Simulation summary

Within mTASK, rhombohedral magnesium lanthanum bismuth oxide Mg₂LaBiO₆ (space group R3̄) is found to have an electron effective mass m* of 0.78 m0.
Within BEEF-vdW, hexagonal potassium niobium telluride KNbTe₂ (space group P6₃/mmc) is found to have an electron effective mass m* of 0.76 m0.
triclinic Ti₂Sr₂Ba₂Se₅S₃ (space group P1) was studied in DFT (r2SCAN), where its electron effective mass m* equals 1.48 m0.
Within DFT (r2SCAN), Ag2HgI4 (space group P-42m) (remark: doubtful) is found to have an electron effective mass m* of 0.25 m0.
Be2HgZnS4 (space group R3m) was studied in DFT (r2SCAN), where its electron effective mass m* equals 0.29 m0.
orthorhombic lithium magnesium indium oxide LiMgInO₃ (space group Imm2) was studied in MVS, where its electron effective mass m* equals 0.35 m0.
Within PBEsol+D3(BJ), tetragonal rubidium potassium magnesium arsenide RbKMg₂As₂ (space group P4mm) is found to have an electron effective mass m* of 0.15 m0.
cubic calcium lanthanum iron oxide Ca₂LaFeO₆ (space group Fm3̄m) was studied in DFT (r2SCAN) (remark: not the ground state; doubtful), where its electron effective mass m* equals 1.11 m0.
tetragonal thallium cadmium zinc fluoride Tl₂CdZnF₆ (space group P4/mmm) was studied in DFT-LDA, where its electron effective mass m* equals 0.48 m0.
CaCuN (space group P42/mmc) was studied in DFT (r2SCAN), where its electron effective mass m* equals 0.17 m0.
Within r2SCAN+D3(BJ), In4SiGe3O14 (space group P1) (remark: doubtful: the cell isn't fully relaxed) is found to have an electron effective mass m* of 0.29 m0.
Within AK13, orthorhombic magnesium hafnium zirconium oxide Mg₃Hf₂ZrO₉ (space group Cmmm) is found to have an electron effective mass m* of 0.50 m0.
Within DFT (r2SCAN), tetragonal Ba₄SbTe₂I (space group I4/mmm) (remark: doubtful) is found to have an electron effective mass m* of 0.36 m0.
cubic lithium calcium iridium hydride LiCaIrH₆ (space group F4̄3m) was studied in DFT (r2SCAN), where its electron effective mass m* equals 0.51 m0.
monoclinic Pb₅S₃Te₂ (space group C2/m) was studied in DFT (PBEsol) (remark: doubtful), where its electron effective mass m* equals 0.13 m0.
rhombohedral LiSbSe₂ (space group R3̄m) was studied in DFT (PBEsol), where its electron effective mass m* equals 0.17 m0.
Within HISS, trigonal magnesium mercury zinc telluride Mg₂HgZn₅Te₈ (space group P3m1) is found to have an electron effective mass m* of 0.13 m0.
Within DFT (PBEsol), tetragonal BiSO (space group I4/mmm) (remark: doubtful: the gap is so narrow that the bands may be inverted) is found to have an electron effective mass m* of 0.33 m0.
Within TASK, HgPb3S3Se (space group R3m) is found to have an electron effective mass m* of 0.28 m0.
Within PBEsol+D3(BJ), Mg2CdZnSe4 (space group P3m1) is found to have an electron effective mass m* of 0.13 m0.
Within DFT (PBEsol), trigonal calcium bismuth oxide CaBi₂O₆ (space group P3̄1m) is found to have an electron effective mass m* of 0.33 m0.
hexagonal YKPo₂ (space group P6₃/mmc) was studied in DFT (r2SCAN), where its electron effective mass m* equals 0.51 m0.
monoclinic ZnSr₂AsSb (space group P2₁/m) was studied in HLE17 (remark: doubtful), where its electron effective mass m* equals 0.57 m0.
hexagonal ZrSiC₂ (space group P6₃mc) was studied in GLLB-SC, where its electron effective mass m* equals 0.32 m0.